With r²SCAN+rVV10, we obtain for one NH3 molecule in a-SiOCN (11 at.% H, Si₄₀O₄₀N₁₈C₁₀H₁₄ supercell) (at one cell's bottleneck, in a ring of 8 Si, 1 C, 2 N and 5 O atoms, centred 2.03 Å from the nearest atom of the undisturbed glass, closest contact H to H 2.07 Å) (remark: the glass is a bond-switching model) a length of the diffusive jump over the energy barrier of 4.6 Å, a largest shift in position of a glass atom from before to after the hop of 0.2 Å, a single-jump Ea from the less stable side (coarser settings) of 0.66 eV and a diffusion barrier of that individual hop from its more stable site, with coarser settings of 0.91 eV.

Calculations on one Cl2 molecule in FSG dielectric (SiOF) with [F] = 7 at.% (Si₃₆F₈O₆₈) (at one cell's bottleneck, in a ring of 12 Si and 12 O atoms, centred 2.47 Å from the nearest atom of the undisturbed glass, closest contact Cl to F 2.77 Å) with r²SCAN+rVV10 (remark: the glass is a bond-switching model) yield a length of the diffusive jump over the energy barrier of 5.1 Å, a largest shift in position of a glass atom from before to after the hop of 0.8 Å, a single-jump Ea from the less stable side (coarser settings) of 0.38 eV and a diffusion barrier of that individual hop from its more stable site, with coarser settings of 0.84 eV.

With r²SCAN+rVV10, we obtain for one He atom in a-SiO₂ (at one cell's bottleneck, in a ring of 7 Si and 7 O atoms, centred 2.12 Å from the nearest atom of the undisturbed glass, closest contact He to O 2.35 Å) (remark: a learned potential made the glass) a length of the diffusive jump over the energy barrier of 3.8 Å, a largest shift in position of a glass atom from before to after the hop of 0.1 Å, a single-jump Ea from the less stable side (coarser settings) of 0.20 eV and a diffusion barrier of that individual hop from its more stable site, with coarser settings of 0.23 eV.

With r²SCAN+rVV10, we obtain for one Ar atom in a-AlN (at one cell's bottleneck, in a ring of 5 Al and 5 N atoms, centred 1.34 Å from the nearest atom of the undisturbed glass, closest contact Ar to Al 2.21 Å) (remark: a learned potential made the glass; bonds of the glass change; a lower path may be missing) a length of the diffusive jump over the energy barrier of 3.4 Å, a largest shift in position of a glass atom from before to after the hop of 0.9 Å, a single-jump Ea from the less stable side (coarser settings) of 1.74 eV and a diffusion barrier of that individual hop from its more stable site, with coarser settings of 1.95 eV.

Calculations on one Ne atom in SiO₂ glass with six Si atoms per OH group (represented by Si₃₆O₇₅H₆) (at one cell's bottleneck, in a ring of 7 Si and 7 O atoms, centred 2.01 Å from the nearest atom of the undisturbed glass, closest contact Ne to H 2.16 Å) with r²SCAN+rVV10 (remark: the glass is a bond-switching model) yield a length of the diffusive jump over the energy barrier of 6.0 Å, a largest shift in position of a glass atom from before to after the hop of 0.2 Å, a single-jump Ea from the less stable side (coarser settings) of 0.58 eV and a diffusion barrier of that individual hop from its more stable site, with coarser settings of 0.60 eV.

With r²SCAN+rVV10, we obtain for one N2 molecule in a-SiCN:H (39 at.% H, Si₃₆N₂₂C₂₈H₅₄) (at one cell's bottleneck, centred 2.04 Å from the nearest atom of the undisturbed glass, closest contact N to H 2.09 Å) (remark: the glass is a bond-switching model; the top is approximate, as no saddle converged) a length of the diffusive jump over the energy barrier of 9.0 Å, a largest shift in position of a glass atom from before to after the hop of 1.9 Å, a single-jump Ea from the less stable side (coarser settings) of 0.56 eV and a diffusion barrier of that individual hop from its more stable site, with coarser settings of 0.57 eV.

With r²SCAN+rVV10, we obtain for one Ne atom in a-Si₄O₅N₂ (at one cell's bottleneck, in a ring of 6 Si, 3 N and 3 O atoms, centred 2.05 Å from the nearest atom of the undisturbed glass, closest contact Ne to O 2.38 Å) (remark: a learned potential made the glass; the top is approximate, as no saddle converged) a length of the diffusive jump over the energy barrier of 5.4 Å, a largest shift in position of a glass atom from before to after the hop of 0.2 Å, a single-jump Ea from the less stable side (coarser settings) of 0.44 eV and a diffusion barrier of that individual hop from its more stable site, with coarser settings of 0.54 eV.

With r²SCAN+rVV10, we obtain for one Kr atom in a-Si₃N₄ (at one cell's bottleneck, in a ring of 5 Si and 5 N atoms, centred 1.68 Å from the nearest atom of the undisturbed glass, closest contact Kr to Si 2.39 Å) (remark: a learned potential made the glass; bonds of the glass change; a lower path may be missing) a length of the diffusive jump over the energy barrier of 1.8 Å, a largest shift in position of a glass atom from before to after the hop of 0.9 Å, a single-jump Ea from the less stable side (coarser settings) of 0.23 eV and a diffusion barrier of that individual hop from its more stable site, with coarser settings of 0.68 eV.

Calculations on one Xe atom in BPSG oxide with atomic ratios B/Si = 3/14 and P/Si = 2/14 (simulation cell Si₂₈B₆P₄O₇₅) (at one cell's bottleneck, in a ring of 7 Si, 1 B and 8 O atoms, centred 1.62 Å from the nearest atom of the undisturbed glass, closest contact Xe to B 2.68 Å) with r²SCAN+rVV10 (remark: the glass is a bond-switching model) yield a length of the diffusive jump over the energy barrier of 4.4 Å, a largest shift in position of a glass atom from before to after the hop of 1.6 Å, a single-jump Ea from the less stable side (coarser settings) of 0.11 eV and a diffusion barrier of that individual hop from its more stable site, with coarser settings of 2.29 eV.

With r²SCAN+rVV10, we obtain for one H2 molecule in a-GeS₂ (at one cell's bottleneck, centred 2.71 Å from the nearest atom of the undisturbed glass, closest contact H to S 2.71 Å) (remark: a learned potential made the glass) a length of the diffusive jump over the energy barrier of 2.8 Å, a largest shift in position of a glass atom from before to after the hop of 0.9 Å, a single-jump Ea from the less stable side (coarser settings) of 0.05 eV and a diffusion barrier of that individual hop from its more stable site, with coarser settings of 0.08 eV.

Calculations on one HF molecule in phosphosilicate glass (PSG) with P:Si = 1:8 (Si₃₂P₄O₇₄ model) (at one cell's bottleneck, in a ring of 7 Si and 7 O atoms, centred 2.52 Å from the nearest atom of the undisturbed glass, closest contact H to O 1.80 Å) with r²SCAN+rVV10 (remark: the glass is a bond-switching model) yield a length of the diffusive jump over the energy barrier of 2.7 Å, a largest shift in position of a glass atom from before to after the hop of 0.1 Å, a single-jump Ea from the less stable side (coarser settings) of 0.08 eV and a diffusion barrier of that individual hop from its more stable site, with coarser settings of 0.18 eV.

Calculations on one CO2 molecule in amorphous Si-O-C network in which 9% of the atoms are C and none are H (model stoichiometry Si₄₂C₁₀O₆₄) (at one cell's bottleneck, in a ring of 10 Si, 1 C and 9 O atoms, centred 2.43 Å from the nearest atom of the undisturbed glass, closest contact C to O 2.52 Å) with r²SCAN+rVV10 (remark: the glass is a bond-switching model; for the intact gas, which may also react with the glass) yield a length of the diffusive jump over the energy barrier of 3.7 Å, a largest shift in position of a glass atom from before to after the hop of 0.2 Å, a single-jump Ea from the less stable side (coarser settings) of 0.12 eV and a diffusion barrier of that individual hop from its more stable site, with coarser settings of 0.85 eV.

With r²SCAN+rVV10, we obtain for one Ar atom in a-Al₃O₃N (at one cell's bottleneck, in a ring of 5 Al, 1 N and 4 O atoms, centred 0.71 Å from the nearest atom of the undisturbed glass, closest contact Ar to Al 2.36 Å) (remark: a learned potential made the glass; bonds of the glass change; one of the path's saddles is unconfirmed, so the barrier may be too low) a length of the diffusive jump over the energy barrier of 4.3 Å, a largest shift in position of a glass atom from before to after the hop of 0.7 Å, a single-jump Ea from the less stable side (coarser settings) of 2.30 eV and a diffusion barrier of that individual hop from its more stable site, with coarser settings of 3.43 eV.

With r²SCAN+rVV10, we obtain for one HF molecule in a-SiBCN (8 at.% H, Si₂₈B₂₄N₅₄C₈H₁₀ supercell) (at one cell's bottleneck, in a ring of 5 Si, 4 B, 1 C and 8 N atoms, centred 1.73 Å from the nearest atom of the undisturbed glass, closest contact F to H 1.79 Å) (remark: the glass is a bond-switching model; for the intact gas, which may also react with the glass) a length of the diffusive jump over the energy barrier of 2.5 Å, a largest shift in position of a glass atom from before to after the hop of 0.3 Å, a single-jump Ea from the less stable side (coarser settings) of 0.21 eV and a diffusion barrier of that individual hop from its more stable site, with coarser settings of 0.21 eV.

Calculations on one HF molecule in Si₃₀C₁₀O₅₅H₃₀ model of organosilicate glass (SiCOH) with a methyl-to-silicon ratio of 1:3 (at one cell's bottleneck, in a ring of 10 Si and 10 O atoms, centred 2.62 Å from the nearest atom of the undisturbed glass, closest contact H to H 2.14 Å) with r²SCAN+rVV10 (remark: the glass is a bond-switching model) yield a length of the diffusive jump over the energy barrier of 1.9 Å, a largest shift in position of a glass atom from before to after the hop of 0.6 Å, a single-jump Ea from the less stable side (coarser settings) of 0.13 eV and a diffusion barrier of that individual hop from its more stable site, with coarser settings of 0.15 eV.

Calculations on one N2 molecule in porous organosilicate glass (SiCOH) with a CH3:Si ratio of 2:3 (Si₂₇C₁₈O₄₅H₅₄ model) (at one cell's bottleneck, centred 2.7 Å from the nearest atom of the undisturbed glass, closest contact N to H 2.87 Å) with r²SCAN+rVV10 (remark: the glass is a bond-switching model; the top is approximate, as no saddle converged) yield a length of the diffusive jump over the energy barrier of 3.4 Å, a largest shift in position of a glass atom from before to after the hop of 0.2 Å, a single-jump Ea from the less stable side (coarser settings) of 0.03 eV and a diffusion barrier of that individual hop from its more stable site, with coarser settings of 0.04 eV.